First-principles data

At the PBEsol level, FeGa2Si (space group P63/mmc) (-1.2% biaxial strain in the (0001) plane) shows a density of states within about 0.2 eV of the Fermi energy of 0.404 states/eV per atom, an E_strained − E_unstrained of 4.253 meV per atom and an avg. in-plane stress (+ = tension) of -4.349 GPa.
According to r2SCAN, NbMoTe4 (space group P-6m2) has a density of states within about 0.2 eV of the Fermi energy of 0.523 states/eV per atom.
At the optB88-vdW level, Sc4Sb2AsTe (space group Cmmm) shows a density of states within about 0.2 eV of the Fermi energy of 0.349 states/eV per atom.
According to GFN1-xTB (tight binding), Ge5C (space group I-4m2) has a density of states within about 0.2 eV of the Fermi energy of 0.059 states/eV per atom.
According to PBEsol+SOC, Na2IrNi (space group R3m) has a density of states within about 0.2 eV of the Fermi energy of 0.890 states/eV per atom, a maximum local spin moment of 0.533 μB and a maximum on-site orbital magnetic moment (absolute value) of 0.066 μB.
At the r2SCAN level, Ca2P (space group I41/amd) shows a density of states within about 0.2 eV of the Fermi energy of 0.884 states/eV per atom, an unscreened plasma energy averaged over polarisation directions of 1.520 eV, an ωp (basal plane) of 1.425 eV, a Drude ħω_p (c-axis component) of 1.696 eV, a ρ0λ averaged over transport directions of 36.45 10⁻¹⁶ Ω m² and an ab-plane ρ × λ of 38.33 10⁻¹⁶ Ω m².
According to vdW-DF, SrLuPt2Ga2 (space group P-3m1) has a density of states within about 0.2 eV of the Fermi energy of 0.524 states/eV per atom.
According to LDA, MoNi5 (space group P-62m) has a density of states within about 0.2 eV of the Fermi energy of 1.159 states/eV per atom.
At the BEEF-vdW level, Pt4Pd3Si (space group I4/mmm) shows a density of states within about 0.2 eV of the Fermi energy of 1.072 states/eV per atom.
At the optPBE-vdW level, 211 MAX phase V2AlC (under biaxial strain of -0.5% in the (10-10) plane) shows a density of states within about 0.2 eV of the Fermi energy of 0.588 states/eV per atom, an E_strained − E_unstrained of 0.734 meV per atom and an avg. in-plane stress (+ = tension) of -1.872 GPa.
According to AM05, ScTiRuFe (space group F-43m) has a density of states within about 0.2 eV of the Fermi energy of 0.871 states/eV per atom, an average electron speed at the Fermi level of 3.692 10⁵ m/s, a spin polarisation near the Fermi level of -19.21 % and a maximum local spin moment of 0.207 μB.
At the optB88-vdW level, TaW2MoP4 (space group Amm2) shows a density of states within about 0.2 eV of the Fermi energy of 0.400 states/eV per atom.